Calculated properties

r²SCAN predicts that chalcopyrite ZnSiAs<sub>2</sub> (space group I-42d) has a net spin moment of 0.00 Bohr magnetons per atom.

r²SCAN+rVV10 with independent particles and r²SCAN+rVV10's gap gives rhombohedral Mg<sub>4</sub>KAs<sub>3</sub> (space group R-3m) an ion-clamped dielectric constant within the independent-particle approximation (IPA) of 7.36 and a difference in optical absorption threshold between polarizations of 0.21 eV.

HSE06 gives tetragonal AlAuZn<sub>2</sub>Se<sub>4</sub> (space group I-4) a calculated lowest direct bandgap of 1.60 eV.

HSE06 predicts that tetragonal AlTlNa<sub>2</sub>S<sub>4</sub> (space group I-4) has a calculated lowest direct bandgap of 3.08 eV and a calculated density of 3.33 g/cm3.